Computed values

| Formula | Case | Method | Remark | Singlet TS entropy relative to isolated reactants (T = 298 K, p = 1 bar) [J/(mol K)] | ZPE contribution to ΔH‡ relative to the separated reactants on the singlet surface [kJ/mol] |
|---|---|---|---|---|---|
| gas-phase reaction MoO2Br2 + Si(NH2)(OSiH3)3 → MoO(OSi(OSiH3)3)(NH2)Br2 | second reactant: a molecular model of an amino group on oxide; surface modeled: silicon oxynitride | ωB97X-D3(BJ) | another of the model's groups binds in the highest saddle, which may lie too low | -257.1 | 12.6 |
| gas-phase ligand exchange InCl3 + Si(CH3)3(N(CH3)2) → In(N(CH3)2)Cl2 + SiCl(CH3)3 | - | ωB97X-D3(BJ) | - | -209.4 | 8.5 |
| gas-phase silylation Rh(MeCp)(chd) + SiH4 → Rh(SiH3)(chd) + MeCpH | MeCpH: 1-methylcyclopentadiene, chd: 1,3-cyclohexadiene | ωB97X-D3(BJ) | - | -139.5 | -0.9 |
| gas-phase reaction Ti(CH3O)Cl3 + CH3OH → Ti(CH3O)2Cl2 + HCl | - | ωB97X-D3(BJ) | - | -159.7 | -9.5 |
| gas-phase reaction Nb(NH2)Cl4 + NH3 → Nb(NH2)2Cl3 + HCl | - | ωB97X-D3(BJ) | - | -146.0 | -5.4 |
| ligand-exchange pathway from ScBr3 + SiCl4 to ScBr2Cl + SiBrCl3 in the gas phase | - | ωB97X-D3(BJ) | - | -166.0 | 1.2 |
| gas-phase insertion pathway from SiHCl3 + GeH2 to GeH2ClSiHCl2 | - | ωB97X-D3(BJ) | - | -154.0 | 8.6 |
| gas-phase reaction BCl2NH2 + NH3 → BCl(NH2)2 + HCl | - | ωB97X-D3(BJ) | - | -142.2 | 6.3 |
| gas-phase reaction ZrCl4 + PH3 → Zr(PH2)Cl3 + HCl | - | ωB97X-D3(BJ) | - | -127.7 | -4.0 |
| gas-phase insertion TaH3Cp2 + SiCl2 → TaH2(SiHCl2)Cp2 | - | ωB97X-D3(BJ) | - | -176.2 | 6.5 |